Compound, Space group, System, Theory, Remark, Result
Ga1 N1, -, "Ga-site Ir (IrGa), charge +1, spin 1/2, about Cs symmetry, nucleus: Ga with 4 N at 1.93 to 1.99 Å, 3.13 Å from the atom with the most spin, mean of 2 alike", HSE06 hybrid DFT, the isotropic part lacks core polarization, Fermi contact term for ⁶⁹Ga -13.5 MHz; ⁶⁹Ga anisotropic hyperfine parameter b (A∥ = a + 2b) 0.91 MHz
otherwise bare Si(001)-2×1, -, "band of the C-H stretch of CH bonded to three Si (one mode per cell) at the reacting site before the step Cl* + H* → HCl(g) (at the two atoms of one dimer (Si-Cl and C-H)), cell covering 2.4 square nanometres", rev-vdW-DF2, not checked against measurements, IIR per cell (E ⊥ surface) 0.0 km/mol
O vacancy near the SiO₂/polar-Al₀.₂₅Ga₀.₇₅N interfaces, -, "1.0 Å into the amorphous SiO2 from interface 1, the metal face, (0001), of Al0.25Ga0.75N against SiO2, at a site bonded to 1 Al + 1 Si, Fermi level at the VBM of Al0.25Ga0.75N, against O2 molecules", HSE06 hybrid DFT, one site in one model; includes a wider rearrangement of the stack; not checked against measurements, "formation energy, charge state +2 1.18 eV"
A-type La₂O₃, -, "Zr-Y pair (ZrLa–YLa), charge 0, spin 1/2, about Cs symmetry, nucleus: La with 7 O at 2.38 to 2.68 Å, 4.0 Å from the atom with the most spin, mean of 2 alike", r2SCAN on HSE06 geometries, this charge is never the stable one, atomic spin population (Voronoi partitioning) 0.007 electrons
monoclinic ZrO2, P21/c, "Pt on Zr's site, charge +1, spin 1/2, about C1 symmetry, nucleus: O with 1 Pt at 1.96 Å and 2 Zr at 2.06 to 2.18 Å, 2.71 Å from the atom with the most spin", HSE06 hybrid DFT, -, ¹⁷O Fermi contact term -2.30 MHz; ¹⁷O anisotropic hfi parameter (A∥ − a)/2 -3.48 MHz; ¹⁷O NQCC -7.90 MHz; asymmetry of the EFG tensor 0.16; atomic spin population (Voronoi partitioning) 0.018 electrons; p-projected spin magnetization within the atom's PAW sphere 0.013 electrons
Al1 Ni1, "Pm3̄m, cubic", "vacancy-mediated Nb diffusion, replacing nickel, with a nickel-site vacancy as its partner", r2SCAN meta-GGA, not checked against measurements, "vacancy–solute binding energy, positive for attraction 0.18 eV"
"Be-doped BAs (F-43m, 3.12% of B sites substituted, 1.1×10²¹ cm⁻³)", -, "periodic charge-neutral doping, pristine r2SCAN lattice constants, SOC not included", r2SCAN meta-GGA, the same calculation in HSE06 missed its lab check, "plasma effective mass of holes (undoped host, rigid bands, same carrier density) 0.347 m₀; unscreened plasma frequency ħω_p (rigid-band model of the undoped host, same hole density) 2.13 eV"
amorphous InZnO_x (In/Zn = 2/1), -, "O atom (bonded to 3 In and 1 Zn; 3.03 Å from the defect) at an O vacancy (charge +2; the missing O was bonded to 4 In; nearest metals In at 2.3 Å, In at 2.4 Å, In at 2.5 Å, In at 2.8 Å and Zn at 3.4 Å)", HSE06 on r2SCAN geometries, such values missed their lab check; a learned potential made the glass, ¹⁷O quadrupolar coupling constant C_Q -1.93 MHz
a-InGaZnO₄ obtained at a quenching rate of 3 K ps⁻¹, -, "O atom (neighbours Ga at 1.77 Å (which has 3 O), Zn at 1.96 Å (4 O), In at 2.19 Å (5 O); 3.48 Å from the defect) at an O vacancy (charge +2; the missing O was bonded to 1 Ga and 2 Zn; nearest metals Zn at 2.2 Å, Ga at 2.7 Å, Zn at 2.8 Å, Zn at 3.0 Å and Ga at 3.5 Å), 1 eV broadening, energies calibrated against the measured ZnO peak", r2SCAN with a full core hole, not checked against measurements; a learned potential made the glass; includes a lasting rearrangement of the glass, maximum cross-section σ_max of the 1st of 5 O K-edge absorption peaks 1.08 Mb; maximum cross-section σ_max of O K-edge absorption peak 2 of 5 0.66 Mb; σ_abs at the 3rd of 5 O K-edge peaks 0.74 Mb; absolute height of the 4th of 5 oxygen K-edge XAS peaks 0.75 Mb; absolute height of the 5th of 5 oxygen K-edge XAS peaks 0.45 Mb
"α-cristobalite SiO₂(101), reconstructed and bearing NH₂, with 2.5 HCl nm⁻² adsorbed", -, simulation cell with a 1.63 nm² cross-section parallel to the surface, r2SCAN+rVV10, "from a provisional projection; the surface is metastable, as it has a lower form", "mean H-N ICOHP for added hydrogen bonded to 1 N -8.34 eV; mean ICOBI per H–N bond, added H with 1 N neighbors 0.78"
Cu, Fm-3m, "W-W pair (W on Cu's site), 108-site supercell, 3.64 Å apart, on lattice sites 3.57 Å apart, sharing 4 host neighbours", r2SCAN meta-GGA, "this method missed its lab check on indium's pairs in Cu and Ag; the interaction reaches far, so further shells and periodic images may matter", Eb (positive if bound) 0.123 eV
Pd2 Si1, "P6̄2m, hexagonal", "C at an interstitial site (Cᵢ), most favorable position, C surrounded by 2 Si and 3 Pd atoms", r2SCAN meta-GGA, -, Bader charge on C -1.54 e; C Bader volume 10.8 Å3